Calculated properties

Compound	Case	Method	Remark	Result
a free-standing (001) film of 6 cation layers cut from polar orthorhombic (Pca21) Hf0.5Zr0.5O2	polar axis c, Hf and Zr in alternate planes, 1×2 cell, with 2 × (OH⁻ added on the positive face and H⁺ added on the negative face) per 53 Å² cell	LDA on r2SCAN+rVV10 geometries	not checked against measurements; rough, as the bare film leaves this phase	energy change from the bare film (per pair of charges put on the faces, taking up H2O, negative if favorable) -1.589 eV
isolated slab with 6 metal-atom layers built from bulk ferroelectric Pca21 HfO2 in the (010) orientation	P ∥ c, 2 H2O(ads) per face, 26 Å² cell	r2SCAN on r2SCAN+rVV10 geometries	the same calculation in r2SCAN+rVV10 missed its lab check; the bare film is only metastable	energy change from the bare film (per H2O taken up, negative if favorable) -1.859 eV
a free-standing (011) film of 6 cation layers cut from polar orthorhombic (Pca21) ZrO2	polar axis c, with 1 × (OH⁻ added on the positive face and H⁺ added on the negative face) per 38 Å² cell	LDA on r2SCAN+rVV10 geometries	not checked against measurements; the bare film is only metastable	energy change from the bare film (per pair of charges put on the faces, taking up H2O, negative if favorable) -3.310 eV